We ran harmonic transition-state theory on rev-vdW-DF2 on N–O bond scission of NO* to N* + O* over the Co/Si termination of CoSi2(110) (remark: this method missed its lab check on barriers) and found that its 200 °C forward rate constant, log10(k/s⁻¹) is 9.7, its 300 °C forward rate constant, log10(k/s⁻¹) is 10.0, its 400 °C forward rate constant, log10(k/s⁻¹) is 10.3 and its log10 of the reverse rate constant in s⁻¹ at 300 °C, per site at unit coverages is -14.3.